1. reaction Ru(MeCp)2* → Ru(cyclo[C(CH2)CHCHCHCH])(MeCp)* + H* on Ru(0001): rev-vdW-DF2 (remark: this method puts whole depositions too far uphill) reaction energy with each species adsorbed separately -1.96 eV
2. splitting of Rh(C2H5)(PF3)2* into Rh(PF3)2* + C2H5* on the mixed aluminum/rhodium-terminated RhAl(110) surface: optB88-vdW//rev-vdW-DF2 (remark: this method puts whole depositions too far uphill) reaction energy with each species adsorbed separately -0.41 eV
3. the reaction Rh(acac)2* + O* → Rh(CH3C(O)CHC(CH2)O)(acac)* + OH* on Rh(211), acac: acetylacetonate: r2SCAN+rVV10//rev-vdW-DF2 (remark: this method puts whole depositions too far uphill; the slab's lower magnetic state isn't used) reaction energy with each species adsorbed separately -0.65 eV
4. Ni(NO)* dissociation to Ni* + NO* over Al/Ni-terminated NiAl(110): RPBE//rev-vdW-DF2 (remark: this method puts whole depositions too far uphill) reaction energy with each species adsorbed separately 0.96 eV
5. clean C54-TiSi2(001), reaction EtOH → OEt* + H* (by O-H scission; EtOH = ethanol), slab cell with a surface area of 1.57 nm²: r2SCAN+rVV10 (remark: not checked against measurements; other bonds change too; the slab has a lower form) reaction energy before product desorption, relative to the separated reactants -1.97 eV
6. otherwise bare Si(001)-(2×1), reaction H* + H* → H2(g) (recombinative desorption) at neighbouring atoms of two dimers in one row (Si-H and Ge-H), lateral cell area of 2.36 nm²: HSE06-D3(BJ)//r2SCAN+rVV10 (remark: not checked against measurements; the reference surface relaxed to a lower form) reaction energy including product desorption 1.43 eV, energy change of reaction up to the adsorbed products 1.33 eV, desorption energy of the gaseous product 0.10 eV
7. reaction Ir(Me-amd)* + H* → Ir* + HMe-amd* on Al/Ir-terminated IrAl(110), HMe-amd: N,N'-dimethylacetamidine, Me-amd: N,N'-dimethylacetamidinate: optB88-vdW//rev-vdW-DF2 (remark: this method puts whole depositions too far uphill) reaction energy with each species adsorbed separately 0.56 eV
8. the reaction CH2NH2* → CH2* + NH2* on Mo/Si-terminated tetragonal MoSi2(110): optB88-vdW//rev-vdW-DF2 (remark: not checked against measurements) reaction energy with each species adsorbed separately -0.65 eV